DFT results

At the r2SCAN level, Cl substituting for Rh at the Σ3 (111)[1-10] symmetric tilt grain boundary in CsCl-type RhAl (one solute atom per 0.61 nm²) (remark: not checked against measurements) shows a segregation energy from a substitutional site in bulk RhAl (negative if bound) (most stable site) of -1.97 eV.